Relaxed structures from a DFT study of chd adsorbed on Mo(110) precovered with 10.7 F per nm²

They can include metastable forms and reference structures, such as a clean host or a free molecule. Learned potentials proposed many of the starting structures, and made any amorphous part.

A slab (C6F12H8Mo64), relaxed in rev-vdW-DF2 with the first 32 atoms held:
90
Lattice="10.9074 0 0 -3.6358 10.2836 0 0 0 25" pbc="T T F"
Mo 0 0 6
Mo 2.727 0 6
Mo 5.454 0 6
Mo 8.181 0 6
Mo -0.909 2.571 6
Mo 1.818 2.571 6
Mo 4.545 2.571 6
Mo 7.272 2.571 6
Mo -1.818 5.142 6
Mo 0.909 5.142 6
Mo 3.636 5.142 6
Mo 6.363 5.142 6
Mo -2.727 7.713 6
Mo 0 7.713 6
Mo 2.727 7.713 6
Mo 5.454 7.713 6
Mo 0.909 1.285 8.226
Mo 3.636 1.285 8.226
Mo 6.363 1.285 8.226
Mo 9.089 1.285 8.226
Mo 0 3.856 8.226
Mo 2.727 3.856 8.226
Mo 5.454 3.856 8.226
Mo 8.181 3.856 8.226
Mo -0.909 6.427 8.226
Mo 1.818 6.427 8.226
Mo 4.545 6.427 8.226
Mo 7.272 6.427 8.226
Mo -1.818 8.998 8.226
Mo 0.909 8.998 8.226
Mo 3.636 8.998 8.226
Mo 6.363 8.998 8.226
Mo 4.532 2.58 10.429
Mo -1.817 5.137 10.44
Mo 3.637 5.134 10.439
Mo 6.4 5.125 10.447
Mo 2.713 7.699 10.43
Mo 8.161 7.711 10.433
Mo 1.81 10.274 10.431
Mo 7.264 10.278 10.429
Mo 7.27 2.547 10.455
Mo 1.831 2.558 10.531
Mo 9.975 2.581 10.452
Mo 0.936 5.122 10.523
Mo 0.025 7.697 10.518
Mo 5.479 7.697 10.464
Mo -0.891 10.276 10.539
Mo 4.575 10.255 10.498
Mo 6.311 1.34 12.532
Mo 4.621 6.446 12.508
Mo 9.168 1.213 12.606
Mo 0.844 1.348 12.606
Mo 5.52 3.911 12.593
Mo -0.919 6.427 12.572
Mo -1.883 8.997 12.578
Mo 3.567 8.983 12.581
Mo -0.077 3.809 12.679
Mo 2.911 3.861 12.72
Mo 7.368 6.347 12.71
Mo 6.484 8.886 12.732
Mo 3.818 1.303 12.759
Mo 8.259 3.838 12.833
Mo 1.974 6.416 12.771
Mo 1.087 8.989 12.783
F 1.884 0.253 14.045
F 7.431 0.282 14.017
F 0.251 5.483 14.048
F -0.812 7.989 14.065
F 4.694 7.997 14.077
F 9.98 0.104 14.243
F 3.284 2.547 14.337
F 0.578 2.666 14.288
F 2.737 5.19 14.334
F 7.255 7.777 14.323
F 4.437 0.031 14.361
F 1.735 7.73 14.37
H 5.07 4.557 14.456
C 6.622 2.923 14.594
H 6.105 1.972 14.805
C 8.07 5.25 14.837
C 8.059 2.822 14.889
C 8.82 4.003 14.996
H 8.684 6.123 15.091
H 8.477 1.86 15.193
C 5.843 4.091 15.174
H -1.067 3.978 15.38
C 6.75 5.224 15.631
H 6.228 6.189 15.576
H 5.156 3.733 15.958
H 7.009 5.066 16.694

A slab (C6F12H8Mo64), relaxed in rev-vdW-DF2 with the first 32 atoms held:
90
Lattice="10.9074 0 0 -3.6358 10.2836 0 0 0 25" pbc="T T F"
Mo 0 0 6
Mo 2.727 0 6
Mo 5.454 0 6
Mo 8.181 0 6
Mo -0.909 2.571 6
Mo 1.818 2.571 6
Mo 4.545 2.571 6
Mo 7.272 2.571 6
Mo -1.818 5.142 6
Mo 0.909 5.142 6
Mo 3.636 5.142 6
Mo 6.363 5.142 6
Mo -2.727 7.713 6
Mo 0 7.713 6
Mo 2.727 7.713 6
Mo 5.454 7.713 6
Mo 0.909 1.285 8.226
Mo 3.636 1.285 8.226
Mo 6.363 1.285 8.226
Mo 9.089 1.285 8.226
Mo 0 3.856 8.226
Mo 2.727 3.856 8.226
Mo 5.454 3.856 8.226
Mo 8.181 3.856 8.226
Mo -0.909 6.427 8.226
Mo 1.818 6.427 8.226
Mo 4.545 6.427 8.226
Mo 7.272 6.427 8.226
Mo -1.818 8.998 8.226
Mo 0.909 8.998 8.226
Mo 3.636 8.998 8.226
Mo 6.363 8.998 8.226
Mo 10.888 -0.001 10.432
Mo 4.538 2.562 10.431
Mo 9.992 2.566 10.429
Mo 3.623 5.151 10.429
Mo -2.725 7.708 10.439
Mo 2.729 7.706 10.439
Mo 5.491 7.697 10.446
Mo 1.805 10.271 10.43
Mo 7.303 2.544 10.498
Mo 1.836 2.564 10.538
Mo 0.923 5.129 10.53
Mo 6.361 5.12 10.455
Mo 9.066 5.153 10.452
Mo 0.028 7.694 10.522
Mo -0.883 10.269 10.518
Mo 4.57 10.269 10.466
Mo 5.403 3.913 12.53
Mo 3.712 9.017 12.509
Mo 0.844 1.285 12.577
Mo 6.296 1.272 12.58
Mo 8.26 3.787 12.608
Mo -0.062 3.921 12.605
Mo 4.612 6.484 12.594
Mo -1.828 8.999 12.572
Mo 9.213 1.18 12.732
Mo -0.984 6.381 12.679
Mo 2.003 6.434 12.719
Mo 6.46 8.921 12.709
Mo 3.815 1.277 12.782
Mo 2.908 3.874 12.759
Mo 7.35 6.412 12.832
Mo 1.066 8.988 12.77
F 0.984 2.829 14.041
F 6.518 2.854 14.017
F -0.655 8.057 14.046
F 1.92 0.281 14.064
F 7.426 0.288 14.074
F 9.068 2.676 14.246
F 9.984 0.069 14.322
F 2.378 5.121 14.338
F -0.327 5.238 14.287
F 1.831 7.764 14.334
F 4.466 0.018 14.369
F 3.535 2.604 14.36
H 4.166 7.127 14.458
C 5.718 5.497 14.597
H 5.202 4.545 14.809
C 7.166 7.825 14.835
C 7.156 5.396 14.887
C 7.917 6.578 14.994
H 7.781 8.697 15.089
H 7.574 4.434 15.194
C 4.941 6.665 15.177
H -1.97 6.553 15.377
C 5.846 7.801 15.629
H 5.322 8.765 15.565
H 4.255 6.307 15.963
H 6.105 7.653 16.694

A slab (C6F12H8Mo64), relaxed in rev-vdW-DF2 with the first 32 atoms held:
90
Lattice="10.9074 0 0 -3.6358 10.2836 0 0 0 25" pbc="T T F"
Mo 0 0 6
Mo 2.727 0 6
Mo 5.454 0 6
Mo 8.181 0 6
Mo -0.909 2.571 6
Mo 1.818 2.571 6
Mo 4.545 2.571 6
Mo 7.272 2.571 6
Mo -1.818 5.142 6
Mo 0.909 5.142 6
Mo 3.636 5.142 6
Mo 6.363 5.142 6
Mo -2.727 7.713 6
Mo 0 7.713 6
Mo 2.727 7.713 6
Mo 5.454 7.713 6
Mo 0.909 1.285 8.226
Mo 3.636 1.285 8.226
Mo 6.363 1.285 8.226
Mo 9.089 1.285 8.226
Mo 0 3.856 8.226
Mo 2.727 3.856 8.226
Mo 5.454 3.856 8.226
Mo 8.181 3.856 8.226
Mo -0.909 6.427 8.226
Mo 1.818 6.427 8.226
Mo 4.545 6.427 8.226
Mo 7.272 6.427 8.226
Mo -1.818 8.998 8.226
Mo 0.909 8.998 8.226
Mo 3.636 8.998 8.226
Mo 6.363 8.998 8.226
Mo 1.82 2.553 10.436
Mo 7.26 2.557 10.433
Mo 0.904 5.13 10.43
Mo 6.353 5.145 10.449
Mo -0.017 7.724 10.413
Mo -0.891 10.268 10.438
Mo 5.466 0.003 10.462
Mo -0.906 2.563 10.512
Mo 4.547 2.564 10.502
Mo -1.804 5.133 10.524
Mo 3.662 5.12 10.515
Mo -2.724 7.703 10.479
Mo 2.731 7.707 10.464
Mo 5.449 7.704 10.451
Mo -3.623 10.273 10.461
Mo 4.546 10.271 10.454
Mo 1.74 6.46 12.483
Mo 1.04 1.291 12.621
Mo 6.44 1.282 12.63
Mo 9.08 1.277 12.603
Mo 2.64 3.858 12.606
Mo 8.127 3.903 12.596
Mo 7.256 6.526 12.639
Mo -1.711 8.953 12.62
Mo 6.413 8.976 12.62
Mo 3.598 1.221 12.685
Mo 5.613 3.804 12.718
Mo -0.769 6.43 12.692
Mo 4.628 6.471 12.729
Mo 3.648 8.963 12.684
Mo 0.994 9.069 12.731
Mo 0.17 3.845 12.768
F 2.851 5.51 14.01
F 10.273 0.329 14.055
F 9.168 2.848 14.07
F 3.678 2.853 14.112
F 8.142 5.382 14.147
F 7.509 0.259 14.18
F 0.86 2.517 14.331
F 6.202 2.536 14.312
F 5.361 5.187 14.255
F 4.122 7.762 14.33
F 6.855 7.789 14.317
H -2.311 9.656 14.339
F -0.208 5.118 14.35
C -0.866 7.935 14.648
C 4.29 0.056 14.775
C 0.598 7.879 14.818
C 1.367 9.063 14.922
H -1.378 7.034 15.018
H 4.927 0.899 15.07
H 1.039 6.931 15.141
C -1.581 9.19 15.117
H 2.383 9.017 15.316
H 2.436 1.006 15.481
C 2.966 0.044 15.556
H -2.339 8.926 15.871
H -0.42 10.194 16.625

A slab (C6F12H8Mo64), relaxed in rev-vdW-DF2 with the first 32 atoms held:
90
Lattice="10.9074 0 0 -3.6358 10.2836 0 0 0 25" pbc="T T F"
Mo 0 0 6
Mo 2.727 0 6
Mo 5.454 0 6
Mo 8.181 0 6
Mo -0.909 2.571 6
Mo 1.818 2.571 6
Mo 4.545 2.571 6
Mo 7.272 2.571 6
Mo -1.818 5.142 6
Mo 0.909 5.142 6
Mo 3.636 5.142 6
Mo 6.363 5.142 6
Mo -2.727 7.713 6
Mo 0 7.713 6
Mo 2.727 7.713 6
Mo 5.454 7.713 6
Mo 0.909 1.285 8.226
Mo 3.636 1.285 8.226
Mo 6.363 1.285 8.226
Mo 9.089 1.285 8.226
Mo 0 3.856 8.226
Mo 2.727 3.856 8.226
Mo 5.454 3.856 8.226
Mo 8.181 3.856 8.226
Mo -0.909 6.427 8.226
Mo 1.818 6.427 8.226
Mo 4.545 6.427 8.226
Mo 7.272 6.427 8.226
Mo -1.818 8.998 8.226
Mo 0.909 8.998 8.226
Mo 3.636 8.998 8.226
Mo 6.363 8.998 8.226
Mo -0.914 2.583 10.406
Mo 1.819 2.585 10.444
Mo 7.271 2.56 10.419
Mo -0.012 7.721 10.439
Mo 2.724 7.716 10.421
Mo 5.463 7.716 10.444
Mo 0.02 0.001 10.464
Mo 4.557 2.58 10.461
Mo 0.914 5.122 10.53
Mo 3.661 5.115 10.531
Mo 6.36 5.139 10.481
Mo -1.806 5.156 10.458
Mo -2.734 7.73 10.453
Mo -0.871 10.261 10.514
Mo 1.83 10.25 10.49
Mo 4.55 10.271 10.465
Mo 0.853 1.382 12.478
Mo 9.083 1.244 12.632
Mo 3.624 1.355 12.595
Mo 8.269 3.801 12.553
Mo -1.016 6.432 12.589
Mo 4.512 6.44 12.588
Mo 7.254 6.401 12.635
Mo 1.747 6.468 12.583
Mo 6.427 1.393 12.685
Mo 0.993 8.846 12.733
Mo -1.792 8.935 12.718
Mo 3.721 8.911 12.682
Mo 6.397 8.992 12.679
Mo 2.853 3.706 12.806
Mo -0.008 3.756 12.775
Mo 5.615 3.678 12.874
F 4.866 0.503 14.031
F 2.119 0.702 14.025
F 0.325 5.726 14.058
F 3.064 5.865 14.076
F 5.804 6.026 14.175
F 1.441 3.466 14.338
F 8.573 6.5 14.275
F 2.422 8.617 14.301
F -0.391 8.655 14.287
F 5.069 8.756 14.311
F -3.189 9.022 14.293
H 9.87 0.814 14.352
F 4.238 3.651 14.438
C 7.609 1.194 14.667
C 7.508 3.711 14.726
C 9.001 3.703 14.747
C 6.821 2.431 14.802
H 7.089 0.309 15.049
C 9.063 1.213 15.113
H -1.529 4.674 15.081
H 7.018 4.572 15.188
H 5.897 2.366 15.386
H -0.255 2.578 15.633
C 9.553 2.563 15.598
H 9.216 0.41 15.852
H 9.203 2.716 16.637

A slab (F12Mo64), relaxed in rev-vdW-DF2 with the first 32 atoms held:
76
Lattice="10.9074 0 0 -3.6358 10.2836 0 0 0 25" pbc="T T F"
Mo 0 0 6
Mo 2.727 0 6
Mo 5.454 0 6
Mo 8.181 0 6
Mo -0.909 2.571 6
Mo 1.818 2.571 6
Mo 4.545 2.571 6
Mo 7.272 2.571 6
Mo -1.818 5.142 6
Mo 0.909 5.142 6
Mo 3.636 5.142 6
Mo 6.363 5.142 6
Mo -2.727 7.713 6
Mo 0 7.713 6
Mo 2.727 7.713 6
Mo 5.454 7.713 6
Mo 0.909 1.285 8.226
Mo 3.636 1.285 8.226
Mo 6.363 1.285 8.226
Mo 9.089 1.285 8.226
Mo 0 3.856 8.226
Mo 2.727 3.856 8.226
Mo 5.454 3.856 8.226
Mo 8.181 3.856 8.226
Mo -0.909 6.427 8.226
Mo 1.818 6.427 8.226
Mo 4.545 6.427 8.226
Mo 7.272 6.427 8.226
Mo -1.818 8.998 8.226
Mo 0.909 8.998 8.226
Mo 3.636 8.998 8.226
Mo 6.363 8.998 8.226
Mo 7.295 2.585 10.424
Mo 9.978 2.574 10.417
Mo -2.719 7.718 10.425
Mo -0.001 7.719 10.43
Mo 2.724 7.728 10.421
Mo 5.451 7.736 10.442
Mo 1.808 2.567 10.454
Mo 4.57 2.589 10.452
Mo -1.798 5.145 10.478
Mo 0.933 5.117 10.504
Mo 3.653 5.132 10.516
Mo 6.377 5.157 10.498
Mo -3.622 10.26 10.506
Mo -0.879 10.258 10.527
Mo 1.823 10.266 10.502
Mo 4.557 10.273 10.47
Mo 0.82 1.356 12.524
Mo 3.593 1.337 12.612
Mo 8.995 1.282 12.636
Mo 6.324 1.355 12.61
Mo 8.299 3.686 12.602
Mo -1.003 6.434 12.59
Mo 7.224 6.425 12.589
Mo 1.748 6.464 12.595
Mo 4.506 6.468 12.608
Mo 6.44 8.963 12.648
Mo 5.527 3.722 12.726
Mo 0.123 3.756 12.677
Mo 3.694 8.902 12.709
Mo 2.856 3.717 12.789
Mo -1.791 8.828 12.774
Mo 1.027 8.836 12.789
F 2.105 0.617 14.015
F 8.468 5.465 14.031
F 5.825 5.601 14.035
F 4.949 0.695 14.099
F 0.283 5.692 14.059
F 3.061 5.813 14.086
F 5.157 9.875 14.113
F 1.442 3.423 14.314
F -0.341 8.658 14.336
F 7.713 8.78 14.333
F 4.278 3.509 14.372
F 2.499 8.761 14.375
